Compound  Symmetry  Method  Result
RhIrO4  I41md  DFT-r2SCAN  average Bader charge of Rh 1.63 e; average Bader charge of Ir 1.96 e; average Bader charge of O -0.90 e
Sr4PS2  Cmcm, no. 63  r2SCAN+rVV10  average Bader charge of Sr 1.39 e; average Bader charge of P -2.09 e; average Bader charge of S -1.57 e